Simulation summary

V₂LaLiO₇ [I4̄m2], uniaxial strain ε = +1% along [110]
functional: PBEsol+U
m_e*: 0.51 m₀

MgCdWGeO6 [R3]
functional: mBJ
m_e*: 1.88 m₀

germanium carbide (GeC) [P6₃/mmc]
functional: rev-vdW-DF2
m_e*: 0.10 m₀

zinc-blende beryllium sulphide, uniaxial strain ε = -3% along [001]
functional: r2SCAN meta-GGA
m_e*: 0.37 m₀

Bi₂Sb₄Se₆Te₃, two-dimensional (2D) nanosheet
functional: PBE+D3(BJ)
m_e*: 0.10 m₀

Rb2NaSbCl6 [Fm-3m], on the lattice of Rb2CuSbCl6
functional: GGA-PBEsol
m_e*: 0.52 m₀

In₂AlGa₃N₆ [P31m], uniaxial strain ε = -3% along [11̄00]
functional: r2SCAN meta-GGA
m_e*: 0.16 m₀

ordered In₀.₂Ga₀.₄Al₀.₄As [I4̄m2], +2% (001) biaxial strain
functional: PBE+D3(BJ)
m_e*: 0.04 m₀